First-principles data

Within PBEsol, SrBaPI (R3m, #160) is found to have a volume per atom of 35.9 Å^3/atom.

SnGeSi4 (P3m1, #156) (at 4 GPa) was studied in r2SCAN, where its volume per atom equals 21.7 Å^3/atom.

Within r²SCAN-L, CaGe (Cmcm) (+3% biaxial strain in the (001) plane) is found to have a volume per atom of 25.6 Å^3/atom.

Within r²SCANh, aluminium phosphide (P42/mnm, #136) is found to have a volume per atom of 21.4 Å^3/atom.

In3BN4 (P-43m, #215) (at 9 GPa) was studied in HSE06, where its volume per atom equals 11.8 Å^3/atom.

Within PBEsol, Ga2SiTe (I-42d, #122) (uniaxial strain ∥ [001]: -1%) is found to have a volume per atom of 25.4 Å^3/atom.

Within LDA, Sn4AuAg (P4/mmm, #123) is found to have a volume per atom of 24.6 Å^3/atom.

Within PBEsol, AcCsF4 (P4/mmm, #123) is found to have a volume per atom of 20.5 Å^3/atom.